DFT results

At the PBEsol on HSE06 bands + spin-orbit coupling level, CdI2-type silicon disulfide [P-3m1] shows a directionally averaged electron mobility at 300 K of 95.06 cm2/V·s, a μn (⊥ c, T = 300 K) of 137.0 cm2/V·s, an electron mobility along the c axis at 300 K of 11.11 cm2/V·s, a p-type carrier mobility at 300 K (orientational average) of 48.30 cm2/V·s, a basal-plane hole mobility at 300 K of 70.17 cm2/V·s and a hole mobility along the c axis at 300 K of 4.573 cm2/V·s.